Calculated properties

amorphous Si3N4 with 4.3 NH2 and 4.3 NH per nm², carrying the product of RuO4 → RuO4* (with new covalent bonds), reaction RuO2(μ-O)2* + H2 → (RuO2(μ-O)2·H2)* (with its H-H bond parted), 1.16 nm² surface unit cell, gas-phase pressure of 10 Pa
functional: transition-state theory on HSE06-D3(BJ)//r²SCAN+rVV10
remark: not checked against measurements; a spin crossing wasn't calculated; its edge-sharing tetrahedra may be unusually reactive; one patch of a glass that a learned potential made; the precursor's own reaction is doubtful; the slab has a lower form
Arrhenius activation energy at 250 °C, relative to the adsorbed state: 0.79 eV
log10 of the rate constant from the adsorbed state in s⁻¹ at 250 °C: 2.7
common logarithm of the rate coefficient for the reverse process (per second) at 250 °C: -18.5
log10 of the fraction of impinging molecules that react at 250 °C: -10.1

bare Ru(0001), reaction Hf(NEtMe)4 → C12H31HfN4* + H* (by C-H scission; Hf(NEtMe)4 = tetrakis(ethylmethylamido)hafnium), 1.01 nm² cell, gas at 10 Pa
functional: transition-state theory on rev-vdW-DF2//r²SCAN+rVV10
remark: this method missed its lab check on sticking probabilities; crowded by its periodic images
Arrhenius activation energy at 250 °C, relative to the adsorbed state: 0.28 eV
log10 of the rate constant from the adsorbed state in s⁻¹ at 250 °C: 10.4
common logarithm of the rate coefficient for the reverse process (per second) at 250 °C: 4.5
log10 of the fraction of impinging molecules that react at 250 °C: 0.0

amorphous SiO2 with 4.1 OH per nm², reaction O-H* + Hf(OtBu)4 → O-Hf(OtBu)3* + tBuOH (Hf(OtBu)4 = tetrakis(tert-butoxo)hafnium) at a full inhibitor layer of (dimethylamino)trimethylsilane (bound by SiMe3(NMe2) + H* → SiC3H9* + C2H7N; 2.8 per nm²), 1.45 nm² cell, gas at 10 Pa
functional: transition-state theory on HSE06-D3(BJ)//r²SCAN+rVV10
remark: not checked against measurements; from a constrained structure, not a true saddle; one patch of a glass that a learned potential made; the slab has a lower form; with estimated vibrations
Arrhenius activation energy at 250 °C, relative to the adsorbed state: 2.46 eV
log10 of the rate constant from the adsorbed state in s⁻¹ at 250 °C: -14.9
log10 of the fraction of impinging molecules that react at 250 °C: -28.2

bare W(110) surface, reaction butanal → C4H7O* + H* (by C-H scission), 1.13 nm² surface unit cell, gas-phase pressure of 10 Pa
functional: transition-state theory on r²SCAN+rVV10
remark: this method missed its lab check on sticking probabilities
Arrhenius activation energy at 250 °C, relative to the adsorbed state: 0.25 eV
log10 of the pre-exponential factor for the reaction from the adsorbed state in s⁻¹ at 250 °C: 13.2
log10 of the rate constant from the adsorbed state in s⁻¹ at 250 °C: 10.8
common logarithm of the rate coefficient for the reverse process (per second) at 250 °C: 6.6
log10 of the fraction of impinging molecules that react at 250 °C: 0.0

amorphous HfO2 with 6.7×10¹⁴ OH/cm², reaction O-H* + HfCl4 → O-HfCl3* + HCl at a full inhibitor layer of methanesulfonic acid (bound by MeSO3H + OH* → CH3SO3* + H2O; 4.2 per nm²), less one molecule per cell,, 1.19 nm² surface unit cell, gas-phase pressure of 10 Pa
functional: transition-state theory on optB88-vdW//r²SCAN+rVV10
remark: not checked against measurements; one patch of a glass that a learned potential made; the reference layer relaxed to a lower form; with estimated vibrations
Arrhenius activation energy at 250 °C, relative to the adsorbed state: 0.69 eV
log10 of the rate constant from the adsorbed state in s⁻¹ at 250 °C: 6.4
log10 of the fraction of impinging molecules that react at 250 °C: -0.2

Cu2O(100) with 5.6 bridging OH/nm² (model of native copper oxide), reaction HfCl4 → HfCl3* + Cl* at a full inhibitor layer of ethanol (bound by EtOH + OH* → C2H5O* + H2O; 5.6 per nm²), less one molecule per cell,, 1.43 nm² surface unit cell, gas-phase pressure of 10 Pa
functional: transition-state theory on r²SCAN+rVV10
remark: not checked against measurements; a higher saddle may lie on the way; with estimated vibrations
Arrhenius activation energy at 250 °C, relative to the adsorbed state: 0.20 eV
log10 of the pre-exponential factor for the reaction from the adsorbed state in s⁻¹ at 250 °C: 12.9
log10 of the rate constant from the adsorbed state in s⁻¹ at 250 °C: 11.0
log10 of the site-normalized forward reaction rate in s⁻¹ at 250 °C, treating the reaction as irreversible: 4.1

bare TiN(100), reaction ethanedithiol → C2H5S2* + H* (by S-H scission, on the surface's metal atoms; ethanedithiol = 1,2-ethanedithiol), 1.16 nm² cell, gas at 10 Pa
functional: transition-state theory on r²SCAN+rVV10
remark: this method missed its lab check on sticking probabilities; a structure isn't fully relaxed; its electronic state is in doubt; with estimated vibrations
Arrhenius activation energy at 250 °C, relative to the adsorbed state: 0.47 eV
log10 of the pre-exponential factor for the reaction from the adsorbed state in s⁻¹ at 250 °C: 12.5
log10 of the rate constant from the adsorbed state in s⁻¹ at 250 °C: 7.9

hydroxylated m-ZrO2(-111) with 4.5 bridging OH/nm², reaction O-H* + Hf(NMe2)4 → O-Hf(NMe2)3* + HNMe2 (Hf(NMe2)4 = tetrakis(dimethylamido)hafnium) at a full inhibitor layer of ethanol (bound by EtOH + OH* → C2H5O* + H2O; 4.5 per nm²), less one molecule per cell,, 1.33 nm² surface unit cell, gas-phase pressure of 10 Pa
functional: transition-state theory on r²SCAN+rVV10
remark: not checked against measurements; with estimated vibrations
Arrhenius activation energy at 250 °C, relative to the adsorbed state: 0.09 eV
log10 of the pre-exponential factor for the reaction from the adsorbed state in s⁻¹ at 250 °C: 13.1
log10 of the rate constant from the adsorbed state in s⁻¹ at 250 °C: 12.2
common logarithm of the rate coefficient for the reverse process (per second) at 250 °C: 7.2
Arrhenius activation energy for desorption of the gaseous product at 250 °C: 0.64 eV
log₁₀ of the Arrhenius prefactor for desorption of the gaseous reaction product, in s⁻¹, at 250 °C: 19.0

bare Mo(110), reaction SiH2(NEt2)2 → C8H21N2Si* + H* (by C-H scission; SiH2(NEt2)2 = bis(diethylamino)silane) at a full inhibitor layer of butanethiol (bound by BuSH → C4H9S* + ½ H2; 5.9 per nm²), 1.54 nm² cell, gas at 10 Pa
functional: transition-state theory on r²SCAN+rVV10
remark: not checked against measurements; from a constrained structure, not a true saddle; with estimated vibrations
Arrhenius activation energy at 250 °C, relative to the adsorbed state: 4.91 eV
log10 of the pre-exponential factor for the reaction from the adsorbed state in s⁻¹ at 250 °C: 11.7
log10 of the rate constant from the adsorbed state in s⁻¹ at 250 °C: -35.6
log10 of the fraction of impinging molecules that react at 250 °C: -50.6

bare Cu(111) surface, reaction Ru(EtCp)2 → C14H17Ru* + H* (by C-H scission; Ru(EtCp)2 = bis(ethylcyclopentadienyl)ruthenium) at a full inhibitor layer of butanethiol (bound by BuSH → C4H9S* + ½ H2; 6.1 per nm²), 1.48 nm² surface unit cell, gas-phase pressure of 10 Pa
functional: transition-state theory on optB88-vdW//r²SCAN+rVV10
remark: not checked against measurements; a surface atom is drawn up, over an unknown barrier; from a constrained structure, not a true saddle; with estimated vibrations
Arrhenius activation energy at 250 °C, relative to the adsorbed state: 3.00 eV
log10 of the rate constant from the adsorbed state in s⁻¹ at 250 °C: -15.1
log10 of the fraction of impinging molecules that react at 250 °C: -28.1

amorphous Al2O3 with 7.2×10¹⁴ OH/cm², reaction O-H* + Hf(NMe2)4 → O-Hf(NMe2)3* + HNMe2 (Hf(NMe2)4 = tetrakis(dimethylamido)hafnium) at a full inhibitor layer of acetic acid (bound by AcOH + OH* → C2H3O2* + H2O; 5.4 per nm²), 1.11 nm² surface unit cell, gas-phase pressure of 10 Pa
functional: transition-state theory on r²SCAN+rVV10
remark: not checked against measurements; one patch of a glass that a learned potential made; the reference layer relaxed to a lower form; the slab has a lower form; with estimated vibrations
Arrhenius activation energy at 250 °C, relative to the adsorbed state: 2.08 eV
log10 of the pre-exponential factor for the reaction from the adsorbed state in s⁻¹ at 250 °C: 13.1
log10 of the rate constant from the adsorbed state in s⁻¹ at 250 °C: -6.9
log10 of the fraction of impinging molecules that react at 250 °C: -20.6